Calculated properties

According to GGA-PBEsol, the (11$\bar{2}$0) surface of Pb$_{5}$Se$_{4}$Te (space group R$\bar{3}$m) (4.4-Å-thick slab) has an electron affinity of 3.38 eV. At the LDA level, the (110) surface of rocksalt lead monoselenide (space group Fm$\bar{3}$m) (19.2-Å-thick slab) shows a work function φ of 4.61 eV.